Calculations on Mg$_3$Sn$_3$S$_5$Se (P3m1) with PET-OMAD-S (machine-learned potential) yield an elastic constant C$_{44}$ of 46.39 GPa.
In experiments on BaTiO3 (Pm-3m), the band gap is 3.41 eV (thermal gap from high-temperature equilibrium conductivity (above 600 C), conductivity minimum vs PO2). Calculations on cubic BaTiO3 (Pm-3m) with DFT (PBEsol) yield a calculated E$_g$ of 1.71 eV.
Calculations on Zn$_5$C$_2$Te (P$\bar{6}$2m) (-3% biaxial strain in the (0001) plane, other dimensions held) with MACE-MPA-0+D3(BJ) (machine-learned potential) (remark: without LO-TO splitting) yield a highest phonon wavenumber at q = 0 (without LO–TO splitting) of 601 cm-1.
Calculations on ordered AlAs$_{0.75}$Sb$_{0.25}$ (R3m) (-2% biaxial strain in the (0001) plane) with DFT (PBE) (remark: without LO-TO splitting) yield a highest phonon wavenumber at q = 0 (without LO–TO splitting) of 375 cm-1.